Compound; Symmetry; Case; Method; Remark; Surface energy [J/m2]
Pd2Ni5; C2/m; (100) surface, 12.0 Å film; PBEsol; -; 2.49
(11-20) Ga5PAs2Sb2 surface; R3m; 4.1 Å thick film; SevenNet-0 (machine-learned potential); -; 0.35
(11-20) LiNbO3-type lithium tantalate surface; -; 10.4 Å thick film; r2SCAN; doubtful: it includes the strain energy of another functional's geometry; 1.43
(100) MgPbO2 surface; P4/nmm; 4.0 Å thick film; LAK; doubtful: it includes the strain energy of another functional's geometry; 0.78